Na3(CN2)(N3) (Pm-3m) / DFT (r2SCAN) / V/N: 13.6 Å³/atom